Computed values

KIrF6 (R-3) was studied in HSE06, where its theoretical least direct gap equals 2.01 eV.

BaInAs (Pnma) was studied in r²SCAN+rVV10, where its sunlight absorbed by an opaque piece equals 60 %, its daylight through a 10 nm film equals 27 %, its width of hyperbolic range equals 0.00 eV and its mean interband ε2 from 800 to 2500 nm equals 6.8.